First-principles data

1. 4H-SiC [P63mc], B on C's site next to Ge on Si's site, 4H polytype, charge 0, spin 1/2, on the hexagonal site of Si and the quasi-cubic site of C, about C1 symmetry, nucleus: Si with 3 C at 1.89 to 1.90 Å and 1 B at 1.91 Å, 1.91 Å from the atom with the most spin, mean of 2 alike: PBEsol on HSE06 geometries (remark: the isotropic part lacks core polarization) isotropic ²⁹Si hyperfine coupling a 12.8 MHz, axial ²⁹Si hyperfine coupling b (A∥ = a + 2b) 0.29 MHz
2. diamond cubic Si, In substitutional next to an Au substitutional, charge 0, spin 1, about C3v symmetry, nucleus: Si with 3 Si at 2.33 to 2.35 Å and 1 In at 2.54 Å, 4.26 Å from the atom with the most spin, mean of 3 alike: r2SCAN on HSE06 geometries (remark: the ground state is unsure; the isotropic part lacks core polarization) isotropic ²⁹Si hyperfine coupling a -7.59 MHz, axial ²⁹Si hyperfine coupling b (A∥ = a + 2b) -2.91 MHz